{"formula": "AlN:Ca,Hf (16.7 and 16.7 cat%, respectively), layered hexagonal structure with the layers fixed flat", "case": "epitaxially strained to the (0001) plane of the wurtzite phase at 0% biaxial strain, single Al32Ca8Hf8N48 SQS", "xc": "r2SCAN+rVV10", "remark": "not checked against measurements", "lattice constant a [Å]": 3.298, "lattice constant c [Å]": 4.645}
{"formula": "amorphous In-Ga oxide (In:Ga = 1:2)", "case": "Ga atom (neighbours O at 1.87, 1.89, 1.90, 1.91 and 2.34 Å; nearest metal Ga at 2.86 Å), defect-free, quenched sample 5", "xc": "r2SCAN", "remark": "not checked against measurements; a learned potential made the glass", "initial-state Ga 1s binding-energy shift (relative to its element's mean in the defect-free film) [eV]": 0.15}
{"formula": "zinc-blende ZnS(110), with one H2S for each top Zn, a third of them split into SH and H", "case": "band of the S-H stretch of weakly hydrogen-bonded SH bonded to three Zn (2 modes per cell), 1.2 nm² cell", "xc": "r2SCAN+rVV10", "remark": "not checked against measurements", "infrared intensity (per cell, field normal to the surface) [km/mol]": 5.5}
{"formula": "monoclinic HfO2", "case": "sulfur–hydrogen defect pair (S_{O}–H_{i}), 3-coordinate O site, mean O–Hf bond length 2.08 Å, spin-only moments 1 μB (charge +2) and 0 μB (charge +1)", "xc": "r2SCAN", "remark": "it has rearranged away from the named sites; one charge is never the lowest (negative U); such values missed their lab check", "emission width at 0 K (electron capture at charge +2) [eV]": 0.58}
{"formula": "single-layer AlInSSe2 with the α-In2Se3 structure, layer sequence Se–Al–S–In–Se from the bottom", "case": "AbCaB (6-fold/6-fold, centred middle anion) vs. polar phase with 4-fold metal at bottom, variable cell", "xc": "r2SCAN", "remark": "not checked against measurements", "energy relative to the polar form [meV per 5-atom cell]": 505.45}
{"formula": "bixbyite In2O3", "sg": "Ia-3", "case": "Tc on In's site, charge +2, spin 1, on the In site with 6 O at a mean 2.19 Å, about C2 symmetry, nucleus: In with 6 O at 2.12 to 2.31 Å, 3.38 Å from the atom with the most spin, mean of 2 alike", "xc": "r2SCAN on HSE06 geometries", "remark": "the isotropic part lacks core polarization", "isotropic ¹¹⁵In hyperfine coupling a [MHz]": 84.3, "axial ¹¹⁵In hyperfine coupling b (A∥ = a + 2b) [MHz]": 2.88}
{"formula": "pristine (0001) facet of Ru", "case": "ordered monolayer of the phosphonic acid C6H6F9O3P (R-PO(OH)2 → RPO3H* + ½ H2, R = 1H,1H,2H,2H-perfluorohexyl), molecular coverage 2.65 nm⁻², 1 per periodic cell", "xc": "rev-vdW-DF2", "remark": "this kind of calculation missed its lab check; such tilts were far too large", "tilt of the tails from the surface normal [degrees]": 61}
{"formula": "MgO", "sg": "Fm-3m", "case": "B on Mg's site next to Li on Mg's site, charge 0", "xc": "r2SCAN", "Bader charge of O (mean over 2 atoms 1.4 Å from the defect's centre) [e]": -1.66, "Bader charge of O (one atom 2.2 Å from the defect's centre) [e]": -1.65, "Bader charge of O (one atom 2.4 Å from the defect's centre) [e]": -1.67, "Bader charge of Mg (mean over 2 atoms 2.5 Å from the defect's centre) [e]": 1.66, "Bader charge of O (one atom 2.6 Å from the defect's centre) [e]": -1.66, "Bader charge of O (mean over 2 atoms 2.9 Å from the defect's centre) [e]": -1.66}